First-principles data

Compound	Space group	Case	Theory	Result
InGa3P4	R3m	-	DFT (PBE)	CBM effective mass 0.08 m_e
GeSnS3Se	P3m1	-1.5% biaxial strain in the (0001) plane	r2SCAN+D3(BJ)	strain energy per atom 5.666 meV atom⁻¹; mean in-plane normal stress in the tension-positive convention -2.675 GPa
ScGa3N4	Pm-3m	+0.5% biaxial strain in the (110) plane	DFT (PBEsol)	ρ 6.395 g cm⁻³; average nearest-neighbor distance ⟨dNN⟩ 2.157 Å; minimum first-shell distance around Sc 2.157 Å; largest Sc–ligand distance in the first coordination shell 2.165 Å; lattice strain perpendicular to the (110) planes -0.262 %
IrCo2Ni	P3m1	-	DFT (PBEsol)	net magnetic moment μ 1.1 Bohr magnetons per atom
YSc2GaN4	Cm	at 4 GPa	PET-OMat-S+D3(BJ) (machine-learned potential)	volume 11 Å3/atom
Ni2H	R-3m	-1% uniaxial strain along [0001]	DFT (PBE)	lattice parameter a 2.570 Å; c-axis length 12.44 Å; ρ 8.292 g cm⁻³; average nearest-neighbor distance ⟨dNN⟩ 1.828 Å; minimum first-shell distance around H 1.828 Å; largest H–ligand distance in the first coordination shell 1.828 Å
Ti3NiSi4	Pmm2, orthorhombic	-	r2SCAN meta-GGA	density of states within about 0.2 eV of the Fermi energy 0.507 states/eV per atom
CsBe3NiF9	P-6c2, hexagonal	-	r2SCAN meta-GGA	net magnetic moment μ 0.1 Bohr magnetons per atom